Computed values

LiSr2CoN2 (P42/mnm), Ca substituting for Li, 1 in 4 by AM05+U (remark: doubtful: the moment doesn't fit the electron count, so bands are partly filled on this k-mesh) → theoretical largest energy gap near the Fermi level 0.789 eV, theoretical electronic gap between occupied and empty levels 0.000 eV